Calculations on BaSrZnN<sub>2</sub> (space group No. 107) with DFT (r2SCAN) yield a distance to the convex hull of 33 meV per atom, a cohesive energy E<sub>c</sub> of 3.61 eV per atom and a ρ of 5.07 g/cm³.
Calculations on YRhAl (space group No. 62) with DFT (r2SCAN) yield an intraband plasma frequency of 3.62 eV, a root mean square (RMS) electron velocity on the Fermi surface of 4.03 ×10⁵ m/s, a bulk resistivity × electron mean free path of 16.3 ×10⁻¹⁶ Ω m², a lowest plasma frequency ω<sub>p</sub> of 2.05 eV, a maximum Drude plasma frequency of 4.65 eV and a ρλ product along the best axis of 10.3 ×10⁻¹⁶ Ω m².